Calculated properties

[HSE06 hybrid DFT] nitrogen substituting for oxygen in amorphous InGaZnO₄ with a low density of 4.75 g/cm³, O site, original bond lengths 1.86 Å (Ga) and 1.96, 2.00, 2.07 Å (Zn) (remark: a learned potential made the glass; not checked against measurements, and a related check on crystals missed; the RPA puts such levels lower in energy; one site in one model): transition level below conduction band (+1/-1) = 1.27 eV